Calculated properties

Calculations on lithium aluminum diselenide (space group P-4m2) with r2SCAN+rVV10 yield a hole conductivity effective mass (directional harmonic mean) of 0.851 m₀.

With r2SCAN, we obtain for Al4NP2Sb (space group P-4m2) ((110)-plane biaxial strain: +1.6%, cell clamped out of plane) (remark: without LO-TO splitting) a maximum zone-center phonon frequency (no LO-TO splitting) of 489 cm-1.

Calculations on CuNbO3 (space group C2/m) ((100) plane strained biaxially by -3%) with PBEsol (remark: doubtful) yield an ε(0) of 20.7.

With r2SCAN, we obtain for B2MgS3Se (space group Cm) a mean electronic dielectric constant ε∞ of 5.270 and an isotropically averaged refractive index n(λ → ∞) of 2.296.